- (11-20) InAl4As4Sb surface (#160), slab thickness = 6.2 Å: r2SCAN electron affinity 4.81 eV
- Hf4V4Si3Ge (Amm2): MACE-MPA-0 (machine-learned potential) highest zone-centre vibration of the computed cell 354.2 cm⁻¹, energy of mixing from HfVGe and HfVSi in the I4/mmm structure -1.302 meV/atom
- (110) Sc5Co4Sn surface (#123), slab thickness = 6.5 Å: PBEsol density of states within about 0.2 eV of the Fermi level 0.994 states/eV per atom
- Ge (P-3m1), Ti substituting for Ge, 1 in 36: HSE06 (remark: doubtful) substitution energy 1.42 eV
- YFeCo3B (P6/mmm), Al substituting for B, 1 in 6: PBEsol density of states within about 0.4 eV of the Fermi level 0.944 states/eV per atom, spin polarisation near the Fermi level -29.12 %, net spin moment of the cell 25.66 μB, largest spin moment on one atom 2.571 μB
- Ta2NbMoSe8 (#44), neutral tantalum vacancy, 24-atom supercell, elemental reference states: r2SCAN (remark: doubtful: it includes the strain energy of another functional's geometry) formation energy 4.09 eV
- zincblende boron nitride, mercury dopant on a boron site, on 1 of 27 sublattice sites: r²SCAN+D3(BJ) calculated widest gap near the Fermi level 3.617 eV, calculated gap between filled and empty levels 0.000 eV [lab value: undoped BN (zincblende, F-43m): band gap 6.4 eV (300 K, indirect)]
- CaV2O5 (#59), scandium dopant on a vanadium site, on 1 of 8 sublattice sites: HSE06 net spin moment of the cell 0.000 μB, largest spin moment on one atom 0.999 μB
- SrCa2Au (P4/mmm): AM05 density of states within about 0.4 eV of the Fermi level 0.827 states/eV per atom
- V2Al3 (P4/m): r2SCAN formation energy -0.27 eV per atom
- Co4PdPt4Ni4 (#87): PBEsol+DMFT largest lasting moment of a d shell in the paramagnet 1.288 μB, largest instantaneous moment of a d shell 1.791 μB, mass enhancement of the quasiparticles 2.503
- NiPdGe (#189): SOGGA calculated band gap 0.00 eV
- SrCuTeO6 (#149), neutral oxygen vacancy, 27-atom simulation cell: PBEsol density of states within about 0.4 eV of the Fermi level 0.260 states/eV per atom, spin polarisation near the Fermi level 31.43 %, net spin moment of the cell 3 μB, largest spin moment on one atom 0.816 μB
- Ba2VS4 (#139), iron dopant on a vanadium site, on 1 of 5 sublattice sites: r²SCAN+rVV10 density of states within about 0.4 eV of the Fermi level 0.348 states/eV per atom, spin polarisation near the Fermi level 60.98 %, net spin moment of the cell 7.879 μB, largest spin moment on one atom 3.738 μB
- wurtzite zinc monoxide, niobium dopant on a zinc site, on 1 of 18 sublattice sites: PBEsol+DMFT largest lasting moment of a d shell in the paramagnet 1.851 μB, largest instantaneous moment of a d shell 2.104 μB
- La2PtAl3 (#166), zinc dopant on an aluminum site, on 1 of 12 sublattice sites: HSE06 substitution energy 0.41 eV
- SrPt2As2 (P21/c), (001) surface, 13.3 Å film: PBEsol surface energy 0.75 J/m²
- (100) CaRuCoSi2 surface (#119), slab thickness = 10.0 Å: HSE06 (remark: doubtful: it includes the strain energy of another functional's geometry) surface energy 2.04 J/m²
- (11-20) LuLaO2 surface (#166), slab thickness = 10.1 Å: SevenNet-l3i5 (machine-learned potential) surface energy 0.95 J/m²
- Sc6Ag5Sn (Immm), (001) surface, 14.4 Å film: HSE06 work function 3.72 eV
- PbSi7C2 (Cm): PBEsol (remark: doubtful: it relaxed to a cell whose proportions differ from the given one's by over 8%) volume 17.3 Å³ per atom
- AuCr4GaS8 (#216), zinc dopant on a gold site, on 1 of 4 sublattice sites: r2SCAN (remark: not the ground state) substitution energy -1.44 eV
- YIr2GaSi (P4/nmm), (100) surface, 4.1 Å film: r2SCAN (remark: doubtful) density of states within about 0.2 eV of the Fermi level 0.335 states/eV per atom
- (11-20) AlB2-type BaGa2 surface (#191), slab thickness = 8.7 Å: TM work function 2.96 eV
- MnPd2Ga (#123): r2SCAN density of states within about 0.4 eV of the Fermi level 0.419 states/eV per atom, spin polarisation near the Fermi level -34.32 %, largest spin moment on one atom 4.081 μB
- Sr4YSe5 (#87): mBEEF density of states within about 0.4 eV of the Fermi level 0.278 states/eV per atom
- Zr2Ta2AlC3 (#156): r2SCAN lattice constant a 3.219 Å, lattice constant c 24.78 Å
- Ba2Sr3SnS6 (#5): r2SCAN energy of mixing from Ba5SnS6 and Sr5SnS6 in the C2/m structure 9.194 meV/atom
- TiAg2Cu3Al4 (#8), neutral interstitial boron, 30-atom supercell, elemental reference states: HSE06 (remark: doubtful: it includes the strain energy of another functional's geometry) formation energy 1.13 eV
- MgSc2Si2 (#127), yttrium dopant on a scandium site, on 1 of 12 sublattice sites: PBEsol substitution energy 0.00 eV
- CsKRb2Ca4As4 (I4mm): PBEsol static dielectric constant 13.4
- (100) SrAu2P surface (#119), slab thickness = 8.7 Å: rVV10 (remark: doubtful: it includes the strain energy of another functional's geometry) surface energy 0.89 J/m²